With LAK on r²SCAN geometries, we obtain for an O atom (bonded to 1 In, 2 Ga and 1 Zn at 1.87 to 2.22 Å) in InGaZnO4 (amorphous, low density, 5.53 g/cm³) (melt-quench model no. 1, without defects) (remark: such values missed their lab check; a learned potential made the glass) a C_Q (e²qQ/h) of ¹⁷O of -2.54 MHz.